First-principles data

| crystal | case | theory | dTS(Cl–Si) of the bond formed in the reaction [Å] | dTS(Si–Cl) of the bond cleaved in the reaction [Å] | lower bound on the saddle-point imaginary frequency [cm^-1] | ZPE correction to ETS (reference: separated reactants) [eV] |
|---|---|---|---|---|---|---|
| Cl-covered α-cristobalite SiO₂(101) (Cl coverage 4.9 nm⁻²) | reaction MoCl5 → MoCl4(Cl)* + Cl* (in which the surface's Si-Cl bond parts, with what it took from the surface in brackets), 1.63 nm² of surface per supercell | r²SCAN+rVV10 | 2.24 | 2.82 | 122 | 0.01 |